DFT results

DD-PBE0 on HSE06 geometries gives C on O's site next to interstitial Li in β-Ga2O3 [C2/m] (charge 0, spin 1/2, on the O site with 4 Ga at a mean 2.01 Å, about C1 symmetry, nucleus: Ga with 5 O at 1.92 to 2.12 Å and 1 C at 2.23 Å, 2.23 Å from the atom with the most spin) (remark: this charge is never the stable one) a ⁶⁹Ga nuclear quadrupole coupling eQV_zz/h of -11.1 MHz and a local spin population from Voronoi analysis of 0.076 electrons.

r2SCAN on HSE06 geometries gives Be on Ga's site in wurtzite GaN [P63mc] (charge 0, spin 1/2, about C3v symmetry, nucleus: Ga with 4 N at 1.93 to 1.95 Å, 1.94 Å from the atom with the most spin, mean of 3 alike) a ⁶⁹Ga nuclear quadrupole coupling eQV_zz/h of 13.3 MHz and a local spin population from Voronoi analysis of -0.006 electrons.